crystal, symmetry, functional, distance to the next valence band of its spin [eV]
Ac₂RuO₅, I4/m, r2SCAN meta-GGA, 0.00